First-principles data

Task: estimate the LAK on r2SCAN geometries result for an O atom (bonded to 1 In and 3 Zn at 1.97 to 2.12 Å) in low-density a-InGaZnO$_{4}$ model with ρ = 4.75 g·cm⁻³ (quenched, defect-free, sample ID 2) (remark: such values missed their lab check; a learned potential made the glass).
Answer: C_Q(¹⁷O) -2.11 MHz